DFT results

We ran rev-vdW-DF2 on the band of the O-H stretch of weakly hydrogen-bonded OH bonded to Si (the lower in wavenumber of 2 such; 2 modes per cell) at the reacting site before the step O-H* + HfI4 → O-HfI3* + HI on hydroxylated α-cristobalite SiO2(101) (single silanols, 4.9 OH/nm²) (1.6 nm² supercell) (remark: not checked against measurements) and found that its IR intensity per cell from the dynamic dipole normal to the surface is 34 km/mol.

When the band of the Mo-C stretch of C bonded to Mo and O (the higher in wavenumber of 2 such; one mode per cell) at the reacting site after the step Mo(CO)6 → Mo(CO)5* + CO on β-Si3N4(0001) with 6.0 NH2/nm² and 6.0 NH/nm² (1.5 nm² supercell) is calculated with GGA-PBEsol (remark: not checked against measurements; the product may have lower forms), the IR intensity per cell from the dynamic dipole normal to the surface is 0.0 km/mol.

We ran r²SCAN+rVV10 on the band of the symmetric Ru-O stretch of O bonded to Mo and two Ru (one mode per cell) at the reacting site after the step MoO2Cl2 → MoO2Cl* + Cl* on Ru(0001) with 0.25 ML of O in hcp hollows, (2×2) (1.0 nm² supercell) (remark: not checked against measurements; the product may have lower forms) and found that its IR intensity per cell from the dynamic dipole normal to the surface is 3.2 km/mol.

We ran GGA-PBEsol on the band of the rock of CH3 bonded to C (mixed with the C-C stretch of CH3 bonded to C; rock of CH2 bonded to C and N; the higher in wavenumber of 2 such; 7 modes per cell) at the reacting site after the step Si-H* + Hf(NEt2)4 → Si-Hf(NEt2)3* + HNEt2 on Si(100)-(2×1), with one H on each dimer atom (1.2 nm² cell) (remark: not checked against measurements; the product may have lower forms; rough, from few k-points) and found that its IIR per cell (in-plane, x + y) is 48 km/mol.